Simulation summary

Q: What does PBE0-D3(BJ)//ωB97X-D3(BJ) give for the gas-phase ion-pair formation e⁻ + MnH(CO)2 → Mn(CO)2⁺ + H⁻ + e⁻ (remark: not checked against measurements; a ground state's spin is unsure)?
A: The thermodynamic threshold energy at 0 K is 8.34 eV.

Task: estimate the CCSD(T)//ωB97X-D3(BJ) result for O⁻ production by DEA to gas-phase WOBr₃ with WBr₃ as the neutral fragment (remark: not checked against measurements; some of this molecule's thresholds have a large triples correction).
Answer: thermodynamic threshold energy at 0 K 5.71 eV